Formula & Case & Theory & Remark & Result \\
\hline
reaction SiHCl₃* → SiHCl₂* + Cl* on Si-terminated tetragonal WSi₂(112) precovered with 4.8 CH₃ per nm² & in-plane cell area 1.24 nm² & RPBE//rev-vdW-DF2 & the surface itself rearranges; the layer rearranges into a higher form than its reference, and a lower one may exist; the barrier may be too high, as the path starts above the reactants' lowest state & reverse activation barrier from the separately adsorbed products 0.89 eV \\
surface reaction SiH₃Cl* → SiH₃* + Cl* on NiSi (111), Ni/Si-terminated, carrying 6.9 Cl per nm² beforehand & in-plane cell area 1.16 nm² & rev-vdW-DF2 & this method missed its lab check on clean surfaces' barriers; the layer rearranges into a higher form than its reference, and a lower one may exist; the surface itself rearranges; DFT didn't follow the whole path & reverse activation barrier from the separately adsorbed products 1.60 eV \\
reaction Ta((CH3)3CN)* → Ta* + (CH3)3CN* on Al-terminated Al3Ta(110) precovered with 17.2 Al per nm² & in-plane cell area 1.4 nm² & r²SCAN+rVV10//rev-vdW-DF2 & the same calculation in rev-vdW-DF2 missed its lab check on clean surfaces' barriers; the surface itself rearranges; an adsorbed state may be short-lived; the barrier may be far too high, as the path may not begin at the reactant's lowest pose; a lower path, on which other bonds change too, may exist; only an estimate, as no saddle converged & reverse activation barrier from the separately adsorbed products 2.14 eV \\
reaction Si3H8* → SiH3SiHSiH3* + H* on Si-terminated tetragonal MoSi2(112) precovered with 3.6 (Cp) per nm² & in-plane cell area 1.65 nm² & r²SCAN+rVV10//rev-vdW-DF2 & the same calculation in rev-vdW-DF2 missed its lab check on clean surfaces' barriers; the layer rearranges into a higher form than its reference, and a lower one may exist; the barrier may be too high, as the path starts above the reactants' lowest state; the search may have missed a lower arrangement of the layer & reverse activation barrier from the separately adsorbed products 1.08 eV \\
Si₂Cl₆(ads) → 2 SiCl₃(ads) on NbSi₂(101̄2) (Si-terminated) with a preadsorbed Si coverage of 3.9 nm⁻² & in-plane cell area 1.53 nm² & RPBE//rev-vdW-DF2 & the surface itself rearranges; the search may have missed a lower arrangement of the layer; DFT didn't follow the whole path & reverse activation barrier from the separately adsorbed products 2.51 eV \\
dissociation of adsorbed Si₃H₈ into SiH₃SiH₂SiH₂* and H* on Ni-terminated δ-Ni₂Si(100) (lattice parameters b < a < c) bearing 5.7 Cl atoms per nm² & in-plane cell area 1.05 nm² & RPBE//rev-vdW-DF2 & an adsorbate has partly split & reverse activation barrier from the separately adsorbed products 0.93 eV \\
reaction SiN(CH3)2* → N(CH3)2* + Si* on Ru/Si-terminated CsCl-type RuSi(110) precovered with 6.2 C per nm² & in-plane cell area 0.97 nm² & optB88-vdW//rev-vdW-DF2 & the same calculation in rev-vdW-DF2 missed its lab check on clean surfaces' barriers; the surface itself rearranges; the saddle has no imaginary mode on a rigid slab; the layer rearranges into a higher form than its reference, and a lower one may exist; may include a further rebuilding of the surface; the barrier may be too low, as DFT didn't follow the whole path; the saddle is mainly another motion than the bond's breaking & reverse activation barrier from the separately adsorbed products 1.58 eV \\
SiH₄* → SiH₃* + H* elementary reaction on Si-terminated IrSi ((011) facet, axes b < a < c) with an Si precoverage of 7.6 per nm² & in-plane cell area 1.57 nm² & RPBE//rev-vdW-DF2 & - & reverse activation barrier from the separately adsorbed products 1.26 eV; transition-state energy referenced to the vapour-phase reactant 0.49 eV \\
CH₃CH₂I(ads) → CH₂CH₂I(ads) + H(ads) on Rh(111) with 1.3 nm⁻² of preadsorbed hexafluoroacetylacetonate & 1.57 nm² cell, hfac: hexafluoroacetylacetonate & rev-vdW-DF2 & this method missed its lab check on clean surfaces' barriers; an adsorbed state may be short-lived; further bonds break past the saddle & reverse activation barrier from the separately adsorbed products 0.60 eV \\
BH₃* dissociation into BH₂* + H* on the Mo(110) surface at an acac coverage of 2.3 nm⁻² & 1.75 nm² cell, acac: acetylacetonate & RPBE//rev-vdW-DF2 & the layer rearranges into a higher form than its reference, and a lower one may exist; the layer has a lower arrangement that the search missed; the barrier may be too high, as the path starts above the reactants' lowest state & reverse activation barrier from the separately adsorbed products 0.31 eV \\
Si₂H₆* → SiH₃SiH₂* + H* step on Si-terminated CoSi₂(111) at a CO precoverage of 3.6 nm⁻² & in-plane cell area 1.12 nm² & RPBE//rev-vdW-DF2 & an adsorbed state may be short-lived & reverse activation barrier from the separately adsorbed products 1.09 eV \\
HCl* → Cl* + H* on mixed Al/Rh-terminated RhAl(110), O-precovered at 8.9 per nm² & in-plane cell area 1.01 nm² & rev-vdW-DF2 & this method missed its lab check on clean surfaces' barriers; the surface itself rearranges; the saddle has no imaginary mode on a rigid slab; may include a further rebuilding of the surface & reverse activation barrier from the separately adsorbed products 1.24 eV \\